When monoclinic Tl₂VBr₄Cl₂ (space group No. 12) is calculated with r²SCAN+U+rVV10 shifted to the HSE06 gap, the theoretical absorption onset relative to the band gap is 0.14 eV, the direct absorption onset at α = 10 μm⁻¹ is 2.15 eV, the direct optical absorption coefficient α at λ = 589 nm is 7.7 per μm and the ideal PCE at 0.5 μm absorber thickness (direct transitions only) is 22.8 %.

When tetragonal Zr₂Pd₂GaBi (space group No. 122) is calculated with r2SCAN meta-GGA, the zirconium electric field gradient (Vzz) is 3.43 ×10²¹ V/m², the Zr-site field-gradient asymmetry parameter is 0.93, the magnitude of the Zr quadrupole coupling constant is 14.6 MHz, the maximum zirconium nuclear quadrupole resonance (NQR) frequency is 3.91 MHz, the gallium electric field gradient (Vzz) is -1.18 ×10²¹ V/m² and the Ga-site field-gradient asymmetry parameter is 0.00.

When tetragonal Fe₁₃Ir₃ (space group No. 123) is calculated with r2SCAN meta-GGA, the saturation magnetic polarisation Js is 2.27 T and the spin polarisation P(EF) is -19 %.

We ran r²SCAN+rVV10 on orthorhombic Rb₂HgSe₂ (space group No. 72) and found that its effective electron mass in the c direction is 0.25 mₑ, its me*[100] is 0.30 mₑ and its electron effective mass me* along the b direction is 0.32 mₑ.

We ran r2SCAN meta-GGA on tetragonal Sr₂YbCu₂O₄Cl₂ (space group No. 139) and found that its average volume per atom is 15.4 Å3/atom.

When monoclinic Cs₂SrCd₂O₄ (space group No. 12) is calculated with r²SCAN shifted to the HSE06 gap, the long-wavelength refractive index is 1.90, the high-frequency dielectric constant ε∞ is 3.62, the optical constant n at 589 nm is 1.97, the double refraction at long wavelengths is 0.160, the birefringence (λ = 589 nm) is 0.186 and the Abbe number is 16.

When cubic HoIn₃ (space group No. 221) is calculated with r2SCAN meta-GGA, the imaginary part of the interband dielectric function at 0.5 eV is 59, the imaginary part of the interband dielectric function at 0.75 eV is 22, the imaginary part of the interband dielectric function at 1 eV is 30, the imaginary part of the interband dielectric function at 1.25 eV is 43, the imaginary part of the interband dielectric function at 1.5 eV is 39 and the imaginary part of the interband dielectric function at 2 eV is 31.

We ran r2SCAN meta-GGA on monoclinic Ag₃In(AsO₄)₂ (space group No. 12) and found that its mean atoms-in-molecules (AIM) charge on Ag is 0.71 e, its mean atoms-in-molecules (AIM) charge on In is 2.08 e, its mean atoms-in-molecules (AIM) charge on As is 2.80 e and its mean atoms-in-molecules (AIM) charge on O is -1.22 e.

We ran r2SCAN meta-GGA on tetragonal Y₂Pt₅Cu₂Au (space group No. 127) and found that its theoretical fundamental gap including spin–orbit effects is 0.00 eV.

We ran r2SCAN meta-GGA on orthorhombic Zr₆Co₂Ru (space group No. 71) and found that its mean interband ε″ (800–2500 nm) is 43.

When orthorhombic PtSn₂ (space group No. 58) is calculated with r2SCAN meta-GGA, the CIELAB lightness L* is 73, the CIELAB red-green coordinate a* is 3, the CIELAB yellow-blue coordinate b* is -9 and the CIELAB chroma is 9.

When monoclinic Pd₅Te (space group No. 12) is calculated with r2SCAN meta-GGA, the formation energy per atom is -0.19 eV per atom.

We ran r²SCAN+rVV10 on triclinic RhIrBi₆ (space group No. 2) and found that its Fermi-level density of states g(EF) in the presence of SOC is 0.46 per eV per atom.

We ran r2SCAN meta-GGA on tetragonal CaIr₄In₂Ge₄ (space group No. 121) and found that its calcium electric field gradient (Vzz) is 1.29 ×10²¹ V/m², its Ca-site field-gradient asymmetry parameter is 0.00, its magnitude of the Ca quadrupole coupling constant is 1.27 MHz, its maximum calcium nuclear quadrupole resonance (NQR) frequency is 0.273 MHz, its indium electric field gradient (Vzz) is -23.7 ×10²¹ V/m² and its In-site field-gradient asymmetry parameter is 0.51.

When La3PtZn3 (space group Imm2) is calculated with r2SCAN meta-GGA, the 5d orbital population per La atom (occupied states) is 2.5, the mean energy of the filled lanthanum 5d states measured from the Fermi level is -1.80 eV, the 4f orbital population per La atom (occupied states) is 0.2, the mean energy of the filled lanthanum 4f states measured from the Fermi level is -1.54 eV, the 5d orbital population per Pt atom (occupied states) is 9.0 and the mean energy of the filled platinum 5d states measured from the Fermi level is -3.47 eV.

We ran r2SCAN meta-GGA on tetragonal Sc₂FeIr₉ (space group No. 123) and found that its abs(m_spin) on Fe (SOC) is 3.20 μB.

We ran r2SCAN meta-GGA on tetragonal Zr₄ZnSn (space group No. 124) and found that its formation energy per atom is -0.33 eV per atom.

We ran r²SCAN+rVV10 shifted to the HSE06 gap on triclinic C₁₁H₁₀Cl₂N₂O₄ (space group No. 2) and found that its theoretical absorption onset relative to the band gap is 0.01 eV, its direct absorption onset at α = 10 μm⁻¹ is 3.25 eV, its direct optical absorption coefficient α at λ = 589 nm is 0.00 per μm and its ideal PCE at 0.5 μm absorber thickness (direct transitions only) is 2.4 %.

When V2O3F (rutile, P42/mnm) is measured, the density is 4.57 g/cm³ (X-ray density, X-ray cell). When V2O3F (space group Cmcm) is calculated with r²SCAN+U, the elastic shear modulus is 74.4 GPa, the Young's modulus is 190 GPa, the lateral contraction ratio ν is 0.28, the density ρ is 4.43 g cm⁻³, the hydrostatic bulk modulus is 111 GPa and the universal elastic anisotropy index is 2.7.

When Co5Cr3O16 (space group Cm) is calculated with r²SCAN+U, the mean atoms-in-molecules (AIM) basin volume for Co is 6.9 Å³, the mean atoms-in-molecules (AIM) basin volume for Cr is 6.5 Å³ and the mean atoms-in-molecules (AIM) basin volume for O is 11.2 Å³.

We ran r2SCAN meta-GGA on Ni8RuSe8 (space group Fm-3m) (remark: metallic, and in good metals electrons carry most of the heat) and found that its B/G is 2.23, its longitudinal wave speed cL is 5.12 km s⁻¹, its transverse sound velocity is 2.71 km s⁻¹, its average sound velocity is 3.03 km s⁻¹, its Debye temperature TD is 353 K and its minimum phonon thermal conductivity is 0.90 W/(m·K).

We ran r2SCAN meta-GGA on tetragonal Cs₃ReH₈ (space group No. 121) and found that its mean atoms-in-molecules (AIM) charge on Cs is 0.80 e, its mean atoms-in-molecules (AIM) charge on Re is 1.02 e and its mean atoms-in-molecules (AIM) charge on H is -0.43 e.

When AuScSnS3 (space group Cmcm) is calculated with r2SCAN meta-GGA, the hole effective mass along the b axis is 0.20 mₑ, the hole effective mass along [100] is 0.62 mₑ and the hole effective mass along c is 2.6 mₑ.

We ran r2SCAN meta-GGA on trigonal Ni₂RhZn₆ (space group No. 164) and found that its reflectivity at 450 nm is 47 %, its reflectivity at 550 nm is 58 %, its reflectivity at 633 nm is 57 % and its reflectivity at 650 nm is 57 %.

When hexagonal caesium nickel bromide (space group No. 194) is calculated with r²SCAN+U+rVV10, the average spin moment per Ni atom including induced moments is 2 μB.

We ran r2SCAN meta-GGA on tetragonal V₆WRe (space group No. 123) and found that its formation energy per atom is -0.18 eV per atom.

We ran r²SCAN+rVV10 on orthorhombic La₃C₂Br₃ (space group No. 20) and found that its density of states at the Fermi level is 0.12 per eV per atom.

We ran r²SCAN+rVV10 on rhombohedral BaCaIrGa (space group No. 160) and found that its imaginary part of the interband dielectric function at 3 eV is 5.2 and its imaginary part of the interband dielectric function at 5 eV is 3.1.

When monoclinic Ca₃In₄Al₂ (space group No. 12) is calculated with r2SCAN meta-GGA, the elastic constant C11 is 85.4 GPa, the elastic constant C12 is 28.8 GPa, the elastic constant C13 is 17.4 GPa, the elastic constant C22 is 105 GPa, the elastic constant C23 is 29.3 GPa and the elastic constant C33 is 80.4 GPa.

We ran r²SCAN + spin-orbit coupling on SrGeN2 (space group I-42d) and found that its band gap Eg including spin-orbit coupling (r2SCAN) is 3.23 eV.

We ran r2SCAN meta-GGA on tetragonal LaPtAlN (space group No. 129) and found that its imaginary part of the interband dielectric function at 0.5 eV is 6.5, its imaginary part of the interband dielectric function at 0.75 eV is 14, its imaginary part of the interband dielectric function at 1 eV is 11, its imaginary part of the interband dielectric function at 1.25 eV is 9.1, its imaginary part of the interband dielectric function at 1.5 eV is 6.8 and its imaginary part of the interband dielectric function at 2 eV is 4.3.

We ran r2SCAN meta-GGA on hexagonal Ca₃PtAl₃Si₂ (space group No. 189) and found that its average volume per atom is 19.9 Å3/atom.